hybrid DFT (HSE06) gives Mg<sub>2</sub>SnGeO<sub>6</sub> [C2/m] (remark: doubtful: the cell and its end members may not have kept one structure) a formation energy referenced to the Cmcm phases of MgGeO<sub>3</sub> and MgSnO<sub>3</sub> of 11.99 meV atom⁻¹.